Calculated properties

rev-vdW-DF2 with HSE06 band edges run on zinc-blende ZnS (F-43m), hydrogen atom occupying a sulfur lattice site, each chemical potential set to the energy per atom of the pure element (remark: not checked against measurements) finished: formation energy with Fermi level in mid gap = 3.16 eV, most stable charge with Fermi level in mid gap = 1 e
rev-vdW-DF2 run on CH₃CH(C)NCHCNC(CH)CH₂* dissociation into CH₃CH(C)NCHCNCCH₂* and CH* on Ni(111) (remark: not checked against measurements) finished: reaction energy (each species adsorbed separately) = 0.21 eV
HSE06 ΔSCF on r2SCAN+rVV10 geometries run on surface-hydroxylated m-ZrO₂(-111) (4.5 OH_br/nm²), surface O atom (bonded to 3 Zr, and to C of the adsorbate; 0.6 Å below the adsorbate-free surface's top heavy atom) beside intact adsorbed hexafluorobutadiene, surface concentration Γ = 0.75 nm⁻² (remark: its lab check passed, but had no case like this) finished: core-level O 1s binding energy (from the vacuum level of the adsorbate-free surface, calibrated to one measured line) = 536.84 eV, core-level O 1s binding-energy shift (relative to the substrate's own line) = 2.21 eV
PBEsol on HSE06 geometries run on GaN, boron–calcium defect pair (B_Ga–Ca_Ga), charge 0, spin 1/2, about Cs symmetry, nucleus: Ga with 4 N at 1.88 to 1.96 Å, 1.96 Å from the atom with the most spin, mean of 2 alike (remark: the isotropic part lacks core polarization) finished: isotropic ⁶⁹Ga hyperfine coupling a = -80.1 MHz, axial ⁶⁹Ga hyperfine coupling b (A∥ = a + 2b) = -1.93 MHz
DD-RSH-CAM run on HfZrO₄ (P-1), argon interstitial, chemically ordered alloy (remark: the carriers may be the host's own; a lower state may be missing; this method missed its lab check) finished: transition level above valence band (+2/0) = 2.41 eV, transition level below conduction band (+2/0) = 4.12 eV
DD-PBE0 + transition-state theory with r2SCAN prefactors run on single H trapped at an O vacancy in amorphous In–Y–O with an In:Y cation ratio of 5:1, site average (remark: a learned potential made the glass; not checked against measurements; in r2SCAN it would probably ionise first at some sites) finished: log10 of the lowest-barrier hop's rate per second (charge +1, from H on metal to a hydroxyl, at 100 °C) = -1.6, log10 of the lowest-barrier hop's rate per second (charge +1, from H on metal to a hydroxyl, at 250 °C) = 2.6, log10 of the lowest-barrier hop's rate per second (charge +1, from H on metal to a hydroxyl, at 400 °C) = 5.0
r²SCAN run on polar Pca2₁ phase of HfO₂ with 3.12 cat.% Al and 3.12 cat.% V, fully relaxed, one Hf₃₀AlVO₆₄ SQS, uniform switching through the tetragonal P4_2/nmc structure (remark: not checked against measurements; the tetragonal structure is distorted) finished: switching barrier = 45.5 meV per formula unit, energy of the reversed state relative to the start, with the dopants left in place = 2.0 meV per formula unit, spontaneous polarization (half the charge switched along c) = 45.0 μC/cm²
rev-vdW-DF2 run on amorphous InGaZnO₄ with a surface OH density of 6.9 nm⁻², band of the Zr-O stretch of O bonded to two Zn and Zr (mixed with the symmetric Zn-O stretch of O bonded to two Zn and Zr; one mode per cell) at the reacting site after the step O-ZrCl3* + H2O → O-ZrCl2(OH)* + HCl (earlier: ZrCl4 binds at O-H and loses Cl as HCl), 1.2 nm² per periodic cell (remark: such values missed their lab check in r2SCAN+rVV10; one small patch, and a learned potential made the glass; other bonds also changed, which the equation doesn't show; the product may have lower forms) finished: harmonic wavenumber = 679 cm-1
r2SCAN+rVV10 run on amorphous Y2Si2O7, reaction Si-O + NH3 → Si-NH2 + H-O of one molecule with one Si-O bond, at one 1.64 Å bond picked as typical, with the attacked Si bonded to 4 O, and the leaving O to 1 Si and 2 Y at angles of 121° and 128° to the bond (remark: not checked against measurements; a learned potential made the glass; other bonds change too; the search is unsure in glasses with a metal) finished: energy of the molecule beside the bond before it reacts (relative to the free gas and the empty glass) = 0.05 eV
r2SCAN+rVV10 run on Si(100)-(2×1), with one H on each dimer atom, band of the N-C stretch of CH2 bonded to C and N (mixed with the N-C stretch of CH3 bonded to N; the higher in wavenumber of 2 such; 3 modes per cell) at the reacting site after the step Si-H* + Hf(NEtMe)4 → Si-Hf(NEtMe)3* + HNEtMe, 1.2 nm² cell (remark: the product may have lower forms) finished: harmonic wavenumber (intensity-weighted mean) = 1182 cm-1
DD-r2SCAN run on 4H-SiC, aluminum–silicon defect pair (Al_Si–Si_C), on the quasi-cubic site of C and the quasi-cubic site of Si, net spin 0 μB at charge +1 and 1 μB at charge 0 (remark: such values missed their lab check) finished: emission width at 0 K (electron capture at charge +1) = 0.37 eV
r²SCAN run on amorphous Ga-Zn oxide (Ga:Zn = 1:2), O atom (bonded to 3 Ga; 2.34 Å from the defect) at an O vacancy holding two H (charge +2; as one H on metal and a hydroxyl; the missing O was bonded to 2 Ga and 1 Zn; nearest metals Ga at 1.9 Å, Ga at 1.9 Å, Ga at 2.9 Å, Zn at 3.0 Å and Zn at 3.3 Å) (remark: not checked against measurements; a learned potential made the glass; without the cell's charged background, about 0.2 eV higher per unit of positive charge; with the core hole its sign may differ) finished: initial-state O 1s binding-energy shift (relative to its element's mean in the defect-free film) = 0.98 eV, initial-state O 1s binding-energy shift (relative to the same atom without the defect) = 0.81 eV
transition-state theory on r2SCAN+rVV10 run on a single Au adatom at a close-packed step of Pt(100) (remark: this method missed its lab check on barriers; the program warned about an electronic state; the prefactor is assumed, and may be tenfold off) finished: rate per path of descending the step by exchange (25 °C) = 3.7e-09 s⁻¹, rate per path of descending the step by exchange (100 °C) = 5.4e-05 s⁻¹, rate per path of descending the step by exchange (250 °C) = 3.0 s⁻¹, rate per path of descending the step by exchange (400 °C) = 1300 s⁻¹
ωB97M-V/SMD//B3LYP-D4 with 12 explicit outer waters run on aqueous-phase reaction of [Pd(CH₃N₅)(OH)(H₂O)₂]⁺ with CH₂N₅⁻ giving [Pd(CH₂N₅)(CH₃N₅)(OH)(H₂O)] + H₂O, ligand, in any protonation state: 5-aminotetrazolate (remark: this method missed its lab check; the method's mean absolute error on like measurements is 2.5 log units) finished: log10 of the binding constant at 25 °C = 8.3, standard Gibbs energy of reaction at 25 °C = -47.5 kJ/mol
TASK on r2SCAN geometries run on GaSb (F-43m) with Be on 6.25% of the Ga sites (1.1×10²¹ cm⁻³), periodic array of neutral dopants, at the undoped r2SCAN+rVV10 lattice, no spin-orbit coupling (remark: the same calculation in HSE06 missed its lab check) finished: rise of the absorption edge = 0.815 eV, optical effective mass of the holes = 0.339 m_e, unscreened plasma energy = 2.11 eV
all-electron r2SCAN ΔSCF on r2SCAN+rVV10 geometries run on gaseous acetic acid (AcOH), O atom (bonded to H and C), free gas-phase molecule finished: core-level O 1s binding-energy shift (relative to O bonded to 2 H in gaseous H2O) = 0.26 eV